Y<sub>2</sub>NiF<sub>8</sub> (C2/m, no. 12) / PBEsol+DMFT / largest screened d-shell local moment in the paramagnetic phase 1.928 μB / maximum equal-time d-shell moment 1.946 μB
TaPt (P4/nmm), (110) surface, 11.8 Å film / HSE12s (remark: doubtful: it includes the strain energy of another functional's geometry) / surface energy γ 2.28 J m⁻²